First-principles data

| compound | symmetry | functional | B_0 [GPa] |
|---|---|---|---|
| rhombohedral Ca3Pb3Bi6Te16 | R-3m | r2SCAN+rVV10 | 36 |